First-principles data

Compound	Symmetry	System	experiment	Method	Remark	Result
TaSi<sub>2</sub>C<sub>3</sub>	P3m1, trigonal	-	-	LDA	-	density of states N(E) averaged over approximately E<sub>F</sub> ± 0.2 eV 0.338 states/eV per atom
Ba<sub>2</sub>CdGeO<sub>5</sub>	Pmm2, orthorhombic	at a pressure of 6 GPa	-	LAK	-	density of states N(E) averaged over approximately E<sub>F</sub> ± 0.2 eV 0.149 states/eV per atom
TiCoSi	P-62m, hexagonal	uniaxial strain ε = -3% along [1-100]	-	PBE	-	density of states N(E) averaged over approximately E<sub>F</sub> ± 0.2 eV 0.692 states/eV per atom; elastic strain energy 9.237 meV per atom; uniaxial stress (tension positive) -7.638 GPa
Ni<sub>3</sub>Ag<sub>3</sub>Sn<sub>2</sub>	Amm2, orthorhombic	-	-	vdW-DF-cx	-	density of states N(E) averaged over approximately E<sub>F</sub> ± 0.2 eV 0.601 states/eV per atom
Nb<sub>2</sub>CrSi<sub>6</sub>	C222, orthorhombic	-	-	r2SCAN	-	density of states N(E) averaged over approximately E<sub>F</sub> ± 0.2 eV 0.371 states/eV per atom
Pt2GeSi	Pmc21	-	-	PBE	-	density of states N(E) averaged over approximately E<sub>F</sub> ± 0.2 eV 0.251 states/eV per atom
AgSbSSe	R3m, rhombohedral	constrained to the AgAuSSe lattice	-	PBEsol	-	density of states N(E) averaged over approximately E<sub>F</sub> ± 0.2 eV 0.448 states/eV per atom; average electron speed at the Fermi level 3.780 10⁵ m/s
BaCaAl<sub>7</sub>Ga	P2, monoclinic	+2% biaxial strain parallel to (010), zero out-of-plane strain	-	PBE	doubtful	density of states N(E) averaged over approximately E<sub>F</sub> ± 0.2 eV 0.269 states/eV per atom
L10 MnPd	-	-	MnPd (CuAuI type, P4/mmm): ordered moment = 4.4 μB (for Mn, 298 K, neutron diffraction)	AM05	not the ground state	density of states N(E) averaged over approximately E<sub>F</sub> ± 0.2 eV 0.457 states/eV per atom; average electron speed at the Fermi level 5.470 10⁵ m/s; spin polarisation of the electronic states near the Fermi level -39.24 %; largest single-site spin moment (m<sub>max</sub>) 3.838 μB
Ru2PtNiAl4	R-3m	-	-	LDA	-	density of states N(E) averaged over approximately E<sub>F</sub> ± 0.2 eV 0.363 states/eV per atom
Ru<sub>2</sub>Cu<sub>3</sub>Al<sub>5</sub>	P4/mmm, tetragonal	-	-	PBEsol	doubtful: the k-mesh, or the interpolation on it, may be too coarse	density of states N(E) averaged over approximately E<sub>F</sub> ± 0.2 eV 0.251 states/eV per atom
ordered Pb<sub>2</sub>Si<sub>0.5</sub>Ge<sub>2.5</sub>	Imm2, orthorhombic	-	-	PBE	-	density of states N(E) averaged over approximately E<sub>F</sub> ± 0.2 eV 0.167 states/eV per atom
NbMoC<sub>2</sub>	Pmm2, orthorhombic	+1% biaxial strain parallel to (001), zero out-of-plane strain	-	PBEsol	-	density of states N(E) averaged over approximately E<sub>F</sub> ± 0.2 eV 0.637 states/eV per atom; average electron speed at the Fermi level 3.628 10⁵ m/s; elastic strain energy 5.374 meV per atom; average in-plane stress (tensile positive) 7.861 GPa
IrAl<sub>2</sub>	P4/mmm, tetragonal	-	-	revTPSS	-	density of states N(E) averaged over approximately E<sub>F</sub> ± 0.2 eV 0.330 states/eV per atom; average electron speed at the Fermi level 8.317 10⁵ m/s
Ge<sub>2</sub>VSbTe<sub>5</sub>	P3m1, trigonal	(0001) biaxial strain, ε = +0.8%	-	revPBE	-	density of states N(E) averaged over approximately E<sub>F</sub> ± 0.2 eV 0.433 states/eV per atom; spin polarisation of the electronic states near the Fermi level 88.74 %; largest single-site spin moment (m<sub>max</sub>) 2.174 μB
FeCo3PtNi3	P-4m2	-	-	r2SCAN	-	density of states N(E) averaged over approximately E<sub>F</sub> ± 0.2 eV 0.770 states/eV per atom; spin polarisation of the electronic states near the Fermi level -62.53 %; largest single-site spin moment (m<sub>max</sub>) 2.989 μB
Os	P63/mmc	+3% biaxial strain in the (11-20) plane, other dimensions held	-	PBEsol	-	density of states N(E) averaged over approximately E<sub>F</sub> ± 0.2 eV 0.653 states/eV per atom; average electron speed at the Fermi level 7.420 10⁵ m/s; elastic strain energy 77.94 meV per atom; average in-plane stress (tensile positive) 27.62 GPa
VPtNi	Imm2, orthorhombic	(010) biaxial strain, ε = -1.2%	-	PBEsol	-	density of states N(E) averaged over approximately E<sub>F</sub> ± 0.2 eV 0.807 states/eV per atom; average electron speed at the Fermi level 3.675 10⁵ m/s
ScAl<sub>2</sub>	Fd-3m, cubic	constrained to the DyAl<sub>2</sub> lattice	-	PBEsol	doubtful	density of states N(E) averaged over approximately E<sub>F</sub> ± 0.2 eV 0.638 states/eV per atom
SnSi<sub>3</sub>C<sub>2</sub>Ge<sub>2</sub>	Cm, monoclinic	-	-	r2SCAN	-	density of states N(E) averaged over approximately E<sub>F</sub> ± 0.2 eV 0.027 states/eV per atom
FeNbS4	P-6m2	+4.5% biaxial strain in the (0001) plane	-	vdW-DF2	-	density of states N(E) averaged over approximately E<sub>F</sub> ± 0.2 eV 0.819 states/eV per atom; spin polarisation of the electronic states near the Fermi level -26.27 %; largest single-site spin moment (m<sub>max</sub>) 1.825 μB
Th2Al	I4/mcm	-	-	LDA	-	density of states N(E) averaged over approximately E<sub>F</sub> ± 0.2 eV 1.038 states/eV per atom
HgBiO<sub>2</sub>	P4mm, tetragonal	at a pressure of 8 GPa	-	rVV10	-	density of states N(E) averaged over approximately E<sub>F</sub> ± 0.2 eV 0.950 states/eV per atom; average electron speed at the Fermi level 1.600 10⁵ m/s
Ga<sub>2</sub>NP	P-6m2, hexagonal	-	-	rVV10	doubtful	density of states N(E) averaged over approximately E<sub>F</sub> ± 0.2 eV 0.095 states/eV per atom
TaFe<sub>2</sub>	Fd-3m, cubic	constrained to the ZrFe<sub>2</sub> lattice	-	r2SCAN	-	density of states N(E) averaged over approximately E<sub>F</sub> ± 0.2 eV 1.107 states/eV per atom; spin polarisation of the electronic states near the Fermi level 46.89 %; largest single-site spin moment (m<sub>max</sub>) 2.591 μB
TaS2	-	sheet	-	PBEsol	-	density of states N(E) averaged over approximately E<sub>F</sub> ± 0.2 eV 0.735 states/eV per atom
NbW<sub>2</sub>Mo	Pm, monoclinic	+1.5% [100] uniaxial strain, lateral dimensions fixed	-	PBEsol	-	density of states N(E) averaged over approximately E<sub>F</sub> ± 0.2 eV 0.424 states/eV per atom; average electron speed at the Fermi level 7.409 10⁵ m/s
Ru<sub>3</sub>Ir	Pmm2, orthorhombic	(010) biaxial strain, ε = -0.75%	-	rev-vdW-DF2	-	density of states N(E) averaged over approximately E<sub>F</sub> ± 0.2 eV 0.800 states/eV per atom; average electron speed at the Fermi level 5.922 10⁵ m/s
Pt3NiGe2Si2	Pm	+1.6% biaxial strain in the (010) plane	-	PBE	-	density of states N(E) averaged over approximately E<sub>F</sub> ± 0.2 eV 0.310 states/eV per atom; elastic strain energy 4.175 meV per atom; average in-plane stress (tensile positive) 2.693 GPa
CuAuZn<sub>2</sub>Ge<sub>2</sub>	R3m, rhombohedral	uniaxial strain ε = -3% along [0001]	-	optB88-vdW	-	density of states N(E) averaged over approximately E<sub>F</sub> ± 0.2 eV 0.299 states/eV per atom
Si<sub>5</sub>C<sub>3</sub>Ge<sub>2</sub>	Cm, monoclinic	-	-	r2SCAN	-	density of states N(E) averaged over approximately E<sub>F</sub> ± 0.2 eV 0.154 states/eV per atom
C54-TiSi<sub>2</sub>	-	(010) biaxial strain, ε = +1.5%	-	r2SCAN	-	density of states N(E) averaged over approximately E<sub>F</sub> ± 0.2 eV 0.353 states/eV per atom; elastic strain energy 8.866 meV per atom; average in-plane stress (tensile positive) 6.488 GPa